DFT results

Within DFT-PBEsol, orthorhombic AgMo (space group Cmmm) (+0.8% isotropic strain within the (001) plane) is found to have a DOS near EF (about ±0.2 eV) of 0.729 states/eV per atom, a mean Fermi velocity ⟨vF⟩ of 5.497 10⁵ m/s, a strain energy per atom of 2.179 meV/atom and an average in-plane normal stress (+ tensile, − compressive) of 2.878 GPa.

A 2D sheet of BiSbS3 was studied in DFT-PBEsol (remark: doubtful), where its E_vac − E_VBM equals 6.0 eV.

Within AM05, a 2D sheet of Ge2SSe is found to have a conduction band minimum below the vacuum level of 3.4 eV.

triclinic TiZnLi2H8 (space group P-1) was studied in PBE0, where its computed direct gap Eg,dir equals 3.140 eV.